At the RPBE//rev-vdW-DF2 level, the reaction Mo((CH3)3CNH)(NH3)* → Mo((CH3)3CN)(NH3)* + H* on Mo/N-terminated β-Mo2N(001) (remark: the program warned about an electronic state; the barrier may be too low, as DFT didn't follow the whole path) shows an activation energy (Ea) relative to the adsorbed reactant state of 1.17 eV.
At the PBE0-D3(BJ)/SMD//B3LYP-D4 level, the conversion of Si(CH3)3(OSiH3) and HCl to SiCl(CH3)3 and SiH3(OH) in an aqueous medium (undissociated molecules at 1 mol/L in pure water, no explicit solvent) (remark: checked against only a few measurements) shows a ΔrG(25 °C) of -11.5 kJ/mol.